Computed values

Formula	Symmetry	Case	Functional	Result
Pb2CdS2Se	Cm	+3% biaxial strain in the (001) plane	r²SCAN	longest Pb–neighbour distance in the first coordination sphere 3.514 Å; out-of-plane strain normal to (001) -2.893 %
Sr3PbO4	Amm2	+4.5% biaxial strain in the (100) plane	r²SCAN	longest Pb–neighbour distance in the first coordination sphere 3.166 Å; out-of-plane strain normal to (100) -2.390 %
Pb3CdSSe3	Imm2	-0.5% (001) biaxial strain	r2SCAN+rVV10	longest Pb–neighbour distance in the first coordination sphere 3.026 Å; out-of-plane strain normal to (001) 0.274 %
Co2Sn3Pb	Fmm2	-	r²SCAN	longest Pb–neighbour distance in the first coordination sphere 3.457 Å
BaPb3S4	Cmmm	-	r²SCAN	longest Pb–neighbour distance in the first coordination sphere 3.047 Å
PbSn2ZnS4	Cm	+1.5% (100) biaxial strain	r²SCAN	longest Pb–neighbour distance in the first coordination sphere 3.370 Å; out-of-plane strain normal to (100) -1.625 %
PbO2 (lead(IV) oxide)	C2/m	uniaxial strain ∥ [010]: +1%	r²SCAN	longest Pb–neighbour distance in the first coordination sphere 2.218 Å; average Poisson strain -0.454 %
ZnPbSn2P3Sb	P1	-0.5% (100) biaxial strain	r²SCAN	longest Pb–neighbour distance in the first coordination sphere 2.970 Å; out-of-plane strain normal to (100) 0.676 %